Calculated properties

r2SCAN+U predicts that NiIn₃O₆ in R3̄ has a calculated least direct gap of 1.01 eV.
HSE06 gives PbMg₂O₄ in Fd3̄m a calculated least direct gap of 2.12 eV.